First-principles data

Q: What does r2SCAN give for an O atom (bonded to 2 In and 2 Zn; 2.83 Å from the defect) at an O vacancy holding two H (charge 0; as two H on metals; the missing O was bonded to 1 In, 1 Ga and 2 Zn; nearest metals Zn at 2.0 Å, Zn at 2.0 Å, Ga at 2.5 Å, In at 2.8 Å and Zn at 3.1 Å) in amorphous In-Ga-Zn-O (In:Ga:Zn = 2:1:2) (remark: such values missed their lab check; a learned potential made the glass; includes a lasting rearrangement of the glass)?
A: The C_Q (e²qQ/h) of ¹⁷O is -2.56 MHz and the quadrupolar asymmetry parameter ηQ is 0.61.

Q: What does HSE06 on r²SCAN geometries give for an O atom (bonded to 4 Zn; 3.12 Å from the defect) at interstitial H (charge -1; as a hydroxyl; nearest metals Zn at 2.2 Å, Zn at 2.4 Å, In at 2.6 Å, In at 2.6 Å and In at 2.7 Å) in amorphous indium zinc oxide with an atomic In:Zn ratio of 1:1 (remark: such values missed their lab check; a learned potential made the glass; metals trap two of the electrons, and in HSE06 such forms are almost never as stable as charge +1; includes a lasting rearrangement of the glass)?
A: The C_Q (e²qQ/h) of ¹⁷O is -2.68 MHz.

Task: estimate the r2SCAN result for an O atom (bonded to 3 In and 1 Ga; 2.65 Å from the defect) at an O vacancy holding two H (charge +2; as one H on metal and a hydroxyl; the missing O was bonded to 2 In and 1 Zn; nearest metals In at 2.0 Å, In at 2.3 Å, Zn at 2.7 Å, Ga at 3.4 Å and Ga at 3.6 Å) in amorphous InGaZnO4 (remark: such values missed their lab check; a learned potential made the glass; the structure isn't a minimum in HSE06).
Answer: C_Q (e²qQ/h) of ¹⁷O 1.97 MHz and quadrupolar asymmetry parameter ηQ 0.55

Q: What does LAK on r²SCAN geometries give for an O atom (bonded to 3 In; to 4 In without the defect; 2.80 Å from the defect) at an O vacancy (charge +2; the missing O was bonded to 2 In, 1 Ga and 1 Zn; nearest metals Ga at 2.1 Å, In at 2.4 Å, In at 2.5 Å, Zn at 2.7 Å and In at 3.0 Å) in amorphous In-Ga-Zn-O (In:Ga:Zn = 4:2:3) (remark: such values missed their lab check; a learned potential made the glass)?
A: The C_Q (e²qQ/h) of ¹⁷O is 4.53 MHz.

Q: What does LAK on r²SCAN geometries give for an O atom (bonded to 3 In and 1 Zn at 1.91 to 2.21 Å) in amorphous indium zinc oxide with an atomic In:Zn ratio of 2:1 (sample 2, generated by quenching, no defect introduced) (remark: such values missed their lab check; a learned potential made the glass)?
A: The C_Q (e²qQ/h) of ¹⁷O is 3.06 MHz.

Task: estimate the LAK on r²SCAN geometries result for an O atom (bonded to 4 In; 3.35 Å from the defect) at an O vacancy holding two H (charge 0; as two H on metals; the missing O was bonded to 3 In; nearest metals In at 2.0 Å, In at 2.1 Å, In at 2.3 Å, In at 2.8 Å and In at 3.3 Å) in amorphous indium zinc oxide with an atomic In:Zn ratio of 5:1 (remark: such values missed their lab check; a learned potential made the glass; the sign means little, as η is near 1).
Answer: C_Q (e²qQ/h) of ¹⁷O -2.86 MHz

Q: What does r2SCAN give for an O atom (bonded to 3 Ga; 3.57 Å from the defect) at interstitial H (charge -1; as a hydroxyl; nearest metals Ga at 2.4 Å, Ga at 2.5 Å, Ga at 2.5 Å, Ga at 2.6 Å and Ga at 2.7 Å) in amorphous Ga2O3 (remark: such values missed their lab check; a learned potential made the glass; metals trap two of the electrons, and in HSE06 such forms are almost never as stable as charge +1; includes a lasting rearrangement of the glass)?
A: The C_Q (e²qQ/h) of ¹⁷O is 5.02 MHz and the quadrupolar asymmetry parameter ηQ is 0.59.

Task: estimate the LAK on r²SCAN geometries result for an O atom (bonded to 1 In and 3 Zn at 1.93 to 2.24 Å) in amorphous In-Ga-Zn oxide (In:Ga:Zn = 2:1:1) (defect-free, quenched sample 6) (remark: such values missed their lab check; a learned potential made the glass).
Answer: C_Q (e²qQ/h) of ¹⁷O 4.20 MHz

Task: estimate the HSE06 on r²SCAN geometries result for an O atom (bonded to 2 In and 1 Zn; 2.81 Å from the defect) at interstitial H (charge +1; as a hydroxyl; nearest metals In at 2.4 Å, In at 2.6 Å, In at 2.8 Å, In at 2.9 Å and In at 3.4 Å) in amorphous In-Ga-Zn-O (In:Ga:Zn = 3:1:2) (remark: such values missed their lab check; a learned potential made the glass; the sign means little, as η is near 1).
Answer: C_Q (e²qQ/h) of ¹⁷O 3.30 MHz

Q: What does HSE06 on r²SCAN geometries give for an O atom (bonded to 1 In, 1 Ga and 1 Zn; 3.69 Å from the defect) at an O vacancy (charge +2; the missing O was bonded to 1 In, 1 Ga and 1 Zn; nearest metals In at 2.4 Å, Zn at 2.4 Å, Ga at 3.2 Å, Ga at 3.3 Å and In at 3.4 Å) in amorphous In-Ga-Zn-O (In:Ga:Zn = 1:3:2) (remark: such values missed their lab check; a learned potential made the glass; includes a lasting rearrangement of the glass)?
A: The C_Q (e²qQ/h) of ¹⁷O is 5.71 MHz.

Task: estimate the r2SCAN result for an O atom (neighbours In at 2.15 Å (which has 5 O), In at 2.17 Å (4 O), In at 2.24 Å (5 O), In at 2.43 Å (7 O); 2.84 Å from the defect) at an O vacancy holding two H (charge 0; as two H on metals; the missing O was bonded to 3 In; nearest metals In at 2.0 Å, In at 2.2 Å, In at 2.5 Å, Zn at 2.6 Å and In at 3.6 Å) in amorphous In-Ga-Zn-O (In:Ga:Zn = 3:1:1) (remark: such values missed their lab check; a learned potential made the glass; the sign means little, as η is near 1).
Answer: C_Q (e²qQ/h) of ¹⁷O 3.17 MHz and quadrupolar asymmetry parameter ηQ 0.89

Q: What does r2SCAN give for an O atom (bonded to 2 In and 1 Ga; 3.70 Å from the defect) at an O vacancy (charge 0; the missing O was bonded to 3 In; nearest metals In at 1.9 Å, In at 2.0 Å, In at 2.3 Å, In at 3.5 Å and In at 3.8 Å) in amorphous In-Ga-Zn oxide (In:Ga:Zn = 10:1:1) (remark: such values missed their lab check; a learned potential made the glass; it may ionize in a larger cell)?
A: The C_Q (e²qQ/h) of ¹⁷O is 5.38 MHz and the quadrupolar asymmetry parameter ηQ is 0.70.

Q: What does r2SCAN give for an O atom (bonded to 2 In and 1 Ga; 3.49 Å from the defect) at an O vacancy holding one H (charge -1; as H on metal; the missing O was bonded to 2 In and 1 Ga; nearest metals In at 1.4 Å, In at 1.9 Å, Ga at 2.2 Å, In at 3.4 Å and In at 3.4 Å) in amorphous indium gallium oxide with an atomic In:Ga ratio of 2:1 (remark: such values missed their lab check; a learned potential made the glass; metals trap two of the electrons, and in HSE06 such forms are almost never as stable as charge +1)?
A: The C_Q (e²qQ/h) of ¹⁷O is 5.87 MHz and the quadrupolar asymmetry parameter ηQ is 0.31.

Q: What does LAK on r²SCAN geometries give for an O atom (bonded to 1 In and 2 Ga; 3.67 Å from the defect) at an O vacancy (charge +2; the missing O was bonded to 2 In and 1 Ga; nearest metals In at 2.1 Å, Ga at 2.5 Å, In at 2.6 Å, In at 3.2 Å and In at 3.3 Å) in amorphous In-Ga oxide (In:Ga = 1:1) (remark: such values missed their lab check; a learned potential made the glass; includes a lasting rearrangement of the glass)?
A: The C_Q (e²qQ/h) of ¹⁷O is 6.34 MHz.

Task: estimate the LAK on r²SCAN geometries result for an O atom (bonded to 1 In, 1 Ga and 2 Zn at 1.90 to 2.26 Å) in amorphous In-Ga-Zn-O (In:Ga:Zn = 2:2:1) (sample 1, generated by quenching, no defect introduced) (remark: such values missed their lab check; a learned potential made the glass; the sign means little, as η is near 1).
Answer: C_Q (e²qQ/h) of ¹⁷O -2.18 MHz

Q: What does HSE06 on r²SCAN geometries give for an O atom (bonded to 3 In; to 2 In and 1 Ga without the defect; 3.55 Å from the defect) at interstitial H (charge +1; as a hydroxyl; nearest metals In at 2.7 Å, In at 2.7 Å, In at 2.8 Å, In at 3.0 Å and In at 3.1 Å) in amorphous In-Ga-Zn oxide (In:Ga:Zn = 4:1:1) (remark: such values missed their lab check; a learned potential made the glass; the structure isn't a minimum in HSE06; includes a lasting rearrangement of the glass)?
A: The C_Q (e²qQ/h) of ¹⁷O is 4.59 MHz.